{"compound": "gas-phase reaction SnMe3(OiPr) → SnMe3 + OiPr", "method": "PBE0-D3(BJ)", "d_reactant(Sn-O), leaving ligand [angstrom]": 1.986, "total Wiberg-Mayer bond index to the leaving ligand": 0.69, "relaxed stretching force constant of the bond being broken [N/m]": 290, "atoms-in-molecules (AIM) charge on the leaving ligand in the reactant [e]": -0.68, "unrelaxed electronic dissociation energy [kJ mol⁻¹]": 354}
{"compound": "InGaZnO4", "space_group": "P2/m, No. 10", "system": "F(i) center, Ga and Zn ordered in rows, charge -1, atom: O with 2 Ga at 1.83 to 2.02 Å and 2 Zn at 2.07 to 2.08 Å, 2.4 Å from the defect", "method": "r2SCAN ΔSCF", "remark": "such values missed their lab check", "ΔE_B(O 1s) relative to the same site in the perfect lattice [eV]": -0.72, "O 1s core-level shift with respect to the site-averaged pristine bulk value [eV]": -0.64, "initial-state contribution to the O 1s core-level shift relative to the same site in the perfect crystal [eV]": -0.78, "core-hole screening component of the oxygen 1s XPS chemical shift vs. the same crystallographic site in the defect-free crystal [eV]": 0.06}
{"compound": "single-silanol-terminated (101) surface of α-cristobalite SiO2 with a hydroxyl density of 4.9 nm⁻²", "system": "etch step (*NH)2(*O)SiF + HF(g) → (*NH)2SiF2 + *OH (HF breaking the Si-O back bond; NH in place of two of the site's O neighbours), A_cell = 1.63 nm²", "method": "r2SCAN+rVV10", "dipole change Δμ per cell along the outward surface normal (adsorbed-product state minus starting surface) [e Å]": -0.13}
{"compound": "gas-phase reaction [Zr(SH)4]2 → 2 Zr(SH)4", "method": "a collision-limit estimate on ωB97M(2)//PBE0-D3(BJ)", "remark": "not checked against measurements", "log10(k∞,max/s⁻¹) at 200 °C": 4.1, "log10(k∞,max/s⁻¹) at 300 °C": 6.9, "log10(k∞,max/s⁻¹) at 400 °C": 8.9}
{"compound": "layered hexagonal (held flat) Al0.75Sc0.25N with Ti on 18.8% of the cation sites and compensating vacancies on 6.25% of the cation sites", "system": "stress-free, one quasi-random Al24Sc12Ti9N48 cell", "method": "DFT (LDA)", "remark": "not checked against measurements", "a-axis lattice parameter [angstrom]": 3.407, "c-axis lattice parameter [angstrom]": 4.234}
{"compound": "SiH2 on the hydroxylated (0001) face of alpha-phase Al2O3 bearing 15.3 bridging OH nm⁻²", "system": "molecular adsorption, coverage 0.73 nm⁻²", "method": "rev-vdW-DF2//r2SCAN+rVV10", "remark": "not checked against measurements", "adsorption energy E_ads (negative = exothermic) [eV]": -1.83}
{"compound": "amorphous In-Ga-Zn-O (In:Ga:Zn = 1:3:2)", "system": "Ga atom (neighbours O at 1.81, 1.85 and 1.85 Å; nearest metal In at 2.83 Å; 2.79 Å from the defect) with the most spin in its sphere at an O vacancy holding one H (charge 0; as H on metal; the missing O was bonded to 2 Ga and 1 Zn; nearest metals Ga at 1.7 Å, Zn at 2.0 Å, Ga at 2.8 Å, Ga at 3.3 Å and Ga at 3.3 Å)", "method": "HSE06 on r2SCAN geometries", "remark": "not checked against measurements; a learned potential made the glass; it may ionize in a larger cell; this method's Ga and In couplings were 30 to 70% too small in two measured radicals; the isotropic part lacks core polarization; this form is never the stable one in HSE06", "⁶⁹Ga isotropic hyperfine coupling constant [MHz]": 1966, "principal value of A(⁶⁹Ga) with the smallest magnitude [MHz]": 1899, "intermediate-magnitude ⁶⁹Ga A-tensor principal component [MHz]": 1903, "largest-magnitude principal value of the ⁶⁹Ga hyperfine tensor [MHz]": 2095}
{"compound": "CFC(O)O_ads on iridium (111)", "method": "rev-vdW-DF2", "Bader charge on the adsorbate (net) [e]": -0.75, "ΔΦ_ads at an area of 1.03 nm² per adsorbate [eV]": 0.90, "highest harmonic wavenumber of the adsorbate [cm-1]": 1692}
{"compound": "Ge", "system": "Mg(Ge) center, charge state -2, free-carrier scattering neglected, defect concentration 1 × 10²⁰ cm⁻³", "method": "HSE06 (partly with r2SCAN force constants) + T-matrix and Boltzmann transport", "remark": "the same calculation in r2SCAN missed its lab check on dopants that give free carriers", "average defect scattering rate of 0.5 THz phonons from mass contrast alone [ns⁻¹]": 0.0045, "average defect scattering rate of 1 THz phonons from mass contrast alone [ns⁻¹]": 0.075, "average defect scattering rate of 1.5 THz phonons from mass contrast alone [ns⁻¹]": 0.44, "average defect scattering rate of 2 THz phonons from mass contrast alone [ns⁻¹]": 2.7, "average defect scattering rate of 3 THz phonons from mass contrast alone [ns⁻¹]": 18, "average defect scattering rate of 4 THz phonons from mass contrast alone [ns⁻¹]": 27}
{"compound": "pair of neutral B and Lu atoms in vacuum", "system": "classical trajectories on the repulsive branch of the lowest potential curve found, at the stated c.m. energy", "method": "scalar-relativistic CCSD(T)", "remark": "not checked against measurements", "σ_MT(E = 100 eV) [Å²]": 2.48, "σ_MT(E = 300 eV) [Å²]": 1.44, "σ_MT(E = 1000 eV) [Å²]": 0.691, "σ_MT(E = 3000 eV) [Å²]": 0.315}
{"compound": "an isolated pair of neutral C and Re atoms", "system": "lowest electronic state found, head-on collision, by centre-of-mass energy", "method": "scalar-relativistic LDA", "remark": "not checked against measurements; lacks spin-orbit coupling, which matters here", "internuclear separation at closest approach for E = 1 eV [angstrom]": 1.270, "internuclear separation at closest approach for E = 3 eV [angstrom]": 1.240, "internuclear separation at closest approach for E = 10 eV [angstrom]": 1.160, "internuclear separation at closest approach for E = 30 eV [angstrom]": 1.028, "internuclear separation at closest approach for E = 100 eV [angstrom]": 0.833}
{"compound": "the reaction Al(CH3CH(CH2)CH3)Cl* → AlCl* + CH3CH(CH2)CH3* on Al/Ir-terminated IrAl(110)", "method": "rev-vdW-DF2", "remark": "this method missed its lab check", "forward activation barrier from the adsorbed reactant [eV]": 0.57}
{"compound": "gaseous WOCl2", "method": "ωB97M-V//PBE0-D3(BJ)", "remark": "a ground state's spin is unsure", "energy of the broken-symmetry singlet relative to the triplet [kJ/mol]": 3.5}
{"compound": "gaseous HfS⁻", "system": "anion of: hafnium monosulfide", "method": "ωB97M-V//ωB97X-D3(BJ)", "GS spin multiplicity": 2}
{"compound": "AlEt3 adsorbed on Si(100)-(2×1), with one Cl on each dimer atom", "system": "molecular adsorption, coverage 0.85 nm⁻²", "method": "ωB97M-V//r2SCAN+rVV10", "remark": "not checked against measurements; counts from the monomer, though the vapour can be largely dimers; at best metastable, as a reacted form is lower in r2SCAN+rVV10", "adsorption energy E_ads (negative = exothermic) [eV]": -0.63}
{"compound": "pair of (001) TiN electrodes separated by amorphous HfO2 and amorphous SiO2 (stack enriched in O by 1.7 atoms/nm²)", "system": "model's 3 O atoms bonded to three Hf in the amorphous SiO2 in a stack", "method": "PBEsol on r2SCAN geometries", "remark": "atoms' shifts narrowly missed their lab check; one small model of the interface; the shift's zero is unsure by a few tenths of an eV; includes this model's interface dipole", "mean initial-state ΔE_B(O 1s) relative to the mean E_B at 3–5.5 Å from the metal in amorphous HfO2 [eV]": 0.00, "lowest oxygen 1s core-level binding-energy shift (initial state) from the average over the amorphous HfO2 region 3 to 5.5 Å from the metal [eV]": -0.14, "max. initial-state O 1s BE shift vs. the mean BE in a-HfO2, 3–5.5 Å from the metal [eV]": 0.14}
{"compound": "single N atom on clean rutile-phase TiO2(110)", "system": "coverage 0.87 per nm², reacted: NO (with O from the surface, on Ti)", "method": "rev-vdW-DF2//r2SCAN+rVV10", "remark": "not checked against measurements; depends on the slab's thickness; other products may be lower", "reactive adsorption energy relative to the gas-phase molecule (negative = exothermic) [eV]": -1.82}
{"compound": "bare Ru(0001)", "system": "reaction [C2H5O]* + Ru(dmbd)(CO)3 → [C2H5O]Ru(dmbd)(CO)2* + CO (Ru(dmbd)(CO)3 = tricarbonyl(2,3-dimethylbutadiene)ruthenium) at a full inhibitor layer of ethanol (bound by EtOH → C2H5O* + ½ H2; 5.7 per nm²), 1.57 nm² cell", "method": "r2SCAN+rVV10", "remark": "a spectator ligand has slipped on or left its metal; an unconfirmed saddle", "reacting Ru-O distance at the transition state [angstrom]": 2.15, "reacting Ru-C distance at the transition state [angstrom]": 2.86}
{"compound": "gas-phase dissociative ionization e⁻ + GaMeCl2 → GaMeCl⁺ + Cl + 2 e⁻", "method": "B2GP-PLYP-D3(BJ)//ωB97X-D3(BJ)", "remark": "not checked against measurements", "thermodynamic threshold energy at 0 K [eV]": 11.30}
{"compound": "an α-In2Se3-type monolayer of In2Se3", "system": "at +2% biaxial strain, uniform polarization reversal at fixed lattice", "method": "DFT (LDA)", "remark": "not checked against measurements", "switching barrier [meV per 5-atom cell]": 57.33}
{"compound": "the aqueous cleavage of the Si-O bond of Si(OH)2F-OSi(OH)3 (a cluster model of SiO2) by OH⁻", "system": "4 further explicit waters, etchant at 1 mol/L, associative path", "method": "PBE0-D3(BJ)/SMD//B3LYP-D4", "remark": "this method missed its lab check", "ΔG_RC relative to isolated reactants (T = 25 °C) [kJ mol⁻¹]": -44.1, "Gibbs energy of activation for TS1 measured from the separated reactants (Si-O formation and H transfer, 25 °C) [kJ mol⁻¹]": -11.9, "ΔG_IM relative to the sum of the isolated reactants (adduct intermediate, T = 25 °C) [kJ mol⁻¹]": -38.2, "ΔG_TS2 relative to the free reactants (Si-O breaking, T = 25 °C) [kJ mol⁻¹]": -2.1, "Gibbs free energy of the product complex relative to the separated reactants at 25 °C [kJ mol⁻¹]": -34.4}
{"compound": "the gas-phase dissociative electron attachment e⁻ + SiMe3Br → SiMe2Br⁻ + CH3", "method": "ωB97M-V//ωB97X-D3(BJ)", "remark": "not checked against measurements", "thermodynamic threshold energy at 0 K [eV]": 2.27}
{"compound": "Al3Ti", "space_group": "I4/mmm", "system": "free-standing 0.61 nm diameter [001] nanowire, D022 structure, 16 atoms per repeat, as Al12Ti4", "method": "RPBE on rescaled r2SCAN geometries", "remark": "partly reconstructed from the ideal cut", "density of states at the Fermi level [states/(eV atom)]": 0.534}
{"compound": "TaC", "space_group": "Fm-3m", "system": "Cu on C's site, rich limits set by the pure elements or spontaneous vacancies, ignoring other compounds", "method": "PBEsol on r2SCAN geometries", "remark": "not checked against measurements", "E_sol(Cu), Ta-rich, μ_Cu = E_bulk(Cu) [eV]": 2.69, "E_sol(Cu), C-rich, μ_Cu = E_bulk(Cu) [eV]": 3.12}